Computed values

DFT (r2SCAN) predicts that RuRh2Pd(11-20) in R-3m (6.7 Å thick) has a vacuum work function of 4.48 eV.
v2-sregTM gives Hf substituting for Sc in ScCrS3 in R-3 (1 in 6) a total spin magnetic moment of the cell of 18.94 μ_B and a maximum atom-resolved spin moment of 3.003 μ_B.
rVV10 gives NbPdTe2 in P21/c a formation energy of -0.36 eV/atom.
TM predicts that MgLa3Al(001) in Cmcm (10.9 Å thick) (remark: doubtful: it includes the strain energy of another functional's geometry) has a surface energy σ of 0.95 J/m^2.
DFT (r2SCAN) gives La4N2SSe2 in C2/m a directionally averaged hole effective mass (harmonic mean) of 0.661 m₀.
DFT (r2SCAN) gives Ta2W3S10 in P1 an electronic density of states near the Fermi level (within about 0.4 eV) of 0.303 states/eV per atom.
HSE12 predicts that a neutral gallium vacancy (V_Ga) (4-fold site) in YZn2Ga2 in P4/nmm (30 atoms per supercell) has an electronic density of states near the Fermi level (within about 0.4 eV) of 0.235 states/eV per atom.
DFT (r2SCAN) gives CsRb3Mg4P4 in I4mm a cell volume per atom of 27.4 Å^3/atom.
DFT (r2SCAN) gives a neutral tellurium vacancy (V_Te) (site 2 of 5) in Cd2Zn4SeTe5 in P3m1 (pure-element reservoirs, 36-atom supercell) a formation energy of 3.33 eV.
hybrid DFT (HSE06) predicts that a thin (001)-oriented layer of LaCoGe2 (approximately 8 Å thick, with Cu on the outermost Co sites) has a vacuum work function of 3.92 eV.
WC predicts that Pb substituting for In in Ba2In2O5 in C2/c (1 in 8) has a theoretical electronic gap between occupied and empty levels of 0.000 eV.
hybrid DFT (HSE06) gives a substitutional scandium impurity at the lanthanum site (Sc_La) (8-fold site) in X1-lanthanum oxyorthosilicate (1 out of 8) a length of lattice vector a of 9.067 Å, a unit cell dimension b of 7.645 Å, a c-axis length of 6.925 Å and a change in cell volume per atom of -3.377 %.
DFT (r2SCAN) gives In substituting for Hg (next to 1 S and 3 Se) in Hg3SSe2 in Cm (1 in 18) a length of lattice vector a of 7.504 Å, a unit cell dimension b of 13.00 Å, a c-axis length of 7.026 Å, an average nearest-neighbor distance at the 4-coordinate dopant site of 2.601 Å and a change in cell volume per atom of 0.679 %.
hybrid DFT (HSE06) predicts that Au3Ag2In4(11-20) in P3m1 (9.0 Å thick) has a theoretical band-gap energy of 0.00 eV.
rSCAN gives Au4In5Sn3 in R3m an electronic density of states near the Fermi level (within about 0.4 eV) of 0.332 states/eV per atom.
hybrid DFT (HSE06) predicts that a substitutional antimony impurity at the hafnium site (Sb_Hf) (12-fold site) in Hf5Te4 in I4/m (1 out of 15) has an electronic density of states near the Fermi level (within about 0.4 eV) of 0.426 states/eV per atom.
DFT (r2SCAN) gives a substitutional nickel impurity at the palladium site (Ni_Pd) in ScCoPdZn in F-43m (1 out of 8) a length of lattice vector a of 6.096 Å, an average nearest-neighbor distance at the 8-coordinate dopant site of 2.584 Å and a change in cell volume per atom of -1.038 %.
DFT (r2SCAN) predicts that Rb3RhH6 in Fm-3m has a formation energy of -0.40 eV/atom.
hybrid DFT (HSE06) predicts that a substitutional gold impurity at the nickel site (Au_Ni) (11-fold site) in Ni6HfGe4 in P-6m2 (1 out of 18) has an energy of substitution of 1.18 eV.
DFT-PBEsol gives Mn substituting for Cu in Mg2CuInS4 in I-42m (1 in 4) (remark: doubtful: the moment doesn't fit the electron count, so bands are partly filled on this k-mesh) a total spin magnetic moment of the cell of 4.269 μ_B and a maximum atom-resolved spin moment of 3.781 μ_B.
B1WC gives neutral interstitial palladium (Pd_i) in NaPdPS4 in Fmmm (28 atoms per supercell) a theoretical largest energy gap near the Fermi level of 1.593 eV.
r2SCAN+D3(BJ) predicts that a two-dimensional crystal of vanadium oxyphosphate in P4/nmm (2 layers thick) has an ionization potential of 7.98 eV.
WC gives Cu2Zn3HgB2Se8 in C2 (remark: doubtful: it includes the strain energy of another functional's geometry) an energy of mixing ΔE_mix (reference states: CuHg2BSe4 and CuZn2BSe4, both in space group I-4) of 0.587 meV/atom.
DFT (r2SCAN) gives neutral arsenic on the phosphorus site (As_P) (site 2 of 2) in Ga6P4SbAs in C222 (pure-element reservoirs, 48-atom supercell) a formation energy of 0.08 eV.
hybrid DFT (HSE06) gives a substitutional manganese impurity at the tin site (Mn_Sn) in strontium orthostannate in P42/ncm (1 out of 4) (remark: doubtful: it includes the strain energy of another functional's geometry) an energy of substitution of -0.02 eV.
optB86b-vdW predicts that antiperovskite La3PbC has an electronic density of states near the Fermi level (within about 0.4 eV) of 0.592 states/eV per atom.
r2SCAN+rVV10 gives neutral cesium on the rubidium site (Cs_Rb) in CsRbTl2I4 in P2/m (pure-element reservoirs, 32-atom supercell) a formation energy of -0.10 eV.
DFT (r2SCAN) gives Zr4Fe2Pt2Sb3As in C2 a cell volume per atom of 19.7 Å^3/atom.
DFT (r2SCAN) predicts that a neutral oxygen vacancy (V_O) (site 2 of 2) in PtNi3O6 in R3 (40 atoms per supercell) has an average nearest-neighbor outward relaxation at the defect site of 0.008 Å and a displacement d_max of the most displaced host atom of 0.096 Å.
HISS gives NiAgS4 in P2/c an electronic density of states near the Fermi level (within about 0.4 eV) of 0.474 states/eV per atom.
PET-OMat-S (machine-learned potential) predicts that a neutral copper vacancy (V_Cu) in Ti5CuAl4 in P4/mmm (pure-element reservoirs, 40-atom supercell) has a formation energy of 1.50 eV.
rev-vdW-DF2 predicts that NbRh2Al3(110) in P4/mmm (6.2 Å thick) has a vacuum work function of 4.68 eV.